r2SCAN gives orthorhombic LuTi₂Al₃Ga [Fmm2] a formation energy of -0.50 eV per atom.